{"compound": "NiAl (nickel monoaluminide)", "space_group": "Pm-3m", "system": "Al on the Ni site (AlNi)", "method": "r2SCAN + dilute-defect thermodynamics with r2SCAN vibrations", "remark": "not checked against measurements", "log₁₀ of the thermal-equilibrium defect concentration per lattice site at 400 °C at exact stoichiometry": -14.9, "log₁₀ of the thermal-equilibrium defect concentration per lattice site at 400 °C for an 0.2 at.% Al excess": -8.8, "log₁₀ of the thermal-equilibrium defect concentration per lattice site at 400 °C for an 0.2 at.% Ni excess": -17.9}
{"compound": "Al4Ca", "space_group": "I4/mmm", "system": "Ca on the Al site (CaAl), Wyckoff multiplicity 4, site symmetry 4mm", "method": "r2SCAN + dilute-defect thermodynamics with r2SCAN vibrations", "remark": "not checked against measurements", "log₁₀ of the thermal-equilibrium defect concentration per lattice site at 400 °C at exact stoichiometry": -24.1, "log₁₀ of the thermal-equilibrium defect concentration per lattice site at 400 °C for an 0.2 at.% Al excess": -28.3, "log₁₀ of the thermal-equilibrium defect concentration per lattice site at 400 °C for an 0.2 at.% Ca excess": -7.8}
{"compound": "VSi2 (vanadium disilicide)", "space_group": "P6222", "system": "vacancy on the Si sublattice (v(Si))", "method": "r2SCAN + dilute-defect thermodynamics with r2SCAN vibrations", "remark": "this method missed its lab check on diffusion in compounds", "log₁₀ of the thermal-equilibrium defect concentration per lattice site at 400 °C at exact stoichiometry": -15.2, "log₁₀ of the thermal-equilibrium defect concentration per lattice site at 400 °C for an 0.2 at.% Si excess": -21.3, "log₁₀ of the thermal-equilibrium defect concentration per lattice site at 400 °C for an 0.2 at.% V excess": -11.2}
{"compound": "Al2Lu", "space_group": "Fd-3m", "system": "vacancy on the Al sublattice (VAl)", "method": "PBEsol + dilute-defect thermodynamics with r2SCAN vibrations", "remark": "the same calculation in r2SCAN missed its lab check on diffusion in compounds", "log₁₀ of the thermal-equilibrium defect concentration per lattice site at 400 °C at exact stoichiometry": -11.2, "log₁₀ of the thermal-equilibrium defect concentration per lattice site at 400 °C for an 0.2 at.% Al excess": -13.7, "log₁₀ of the thermal-equilibrium defect concentration per lattice site at 400 °C for an 0.2 at.% Lu excess": -8.8}
{"compound": "AuAl", "space_group": "P21/m", "system": "Al vacancy, site of multiplicity 2 and symmetry m, lowest such form found, cell with β = 92°", "method": "r2SCAN + dilute-defect thermodynamics with r2SCAN vibrations", "remark": "this method missed its lab check on diffusion in compounds", "log₁₀ of the thermal-equilibrium defect concentration per lattice site at 400 °C at exact stoichiometry": -5.7, "log₁₀ of the thermal-equilibrium defect concentration per lattice site at 400 °C for an 0.2 at.% Al excess": -7.5, "log₁₀ of the thermal-equilibrium defect concentration per lattice site at 400 °C for an 0.2 at.% Au excess": -3.3}
{"compound": "Al5Mo", "space_group": "R-3c", "system": "interstitial Al (Al(i)), Al–Al dumbbell centered on the Al lattice site, lowest-energy dumbbell identified", "method": "RPBE + dilute-defect thermodynamics with r2SCAN vibrations", "remark": "not checked against measurements", "log₁₀ of the thermal-equilibrium defect concentration per lattice site at 400 °C at exact stoichiometry": -28.9, "log₁₀ of the thermal-equilibrium defect concentration per lattice site at 400 °C for an 0.2 at.% Al excess": -28.3, "log₁₀ of the thermal-equilibrium defect concentration per lattice site at 400 °C for an 0.2 at.% Mo excess": -30.9}
{"compound": "Al2Ca", "space_group": "Fd-3m", "system": "interstitial Al (Al(i)), Al–Al dumbbell centered on the Al lattice site, lowest-energy dumbbell identified", "method": "PBEsol + dilute-defect thermodynamics with r2SCAN vibrations", "remark": "not checked against measurements", "log₁₀ of the thermal-equilibrium defect concentration per lattice site at 400 °C at exact stoichiometry": -19.9, "log₁₀ of the thermal-equilibrium defect concentration per lattice site at 400 °C for an 0.2 at.% Al excess": -17.7, "log₁₀ of the thermal-equilibrium defect concentration per lattice site at 400 °C for an 0.2 at.% Ca excess": -22.2}
{"compound": "PtAl2", "space_group": "Fm-3m", "system": "Pt on Al's site", "method": "RPBE + dilute-defect thermodynamics with r2SCAN vibrations", "remark": "not checked against measurements", "log₁₀ of the thermal-equilibrium defect concentration per lattice site at 400 °C at exact stoichiometry": -17.8, "log₁₀ of the thermal-equilibrium defect concentration per lattice site at 400 °C for an 0.2 at.% Al excess": -24.5, "log₁₀ of the thermal-equilibrium defect concentration per lattice site at 400 °C for an 0.2 at.% Pt excess": -13.8}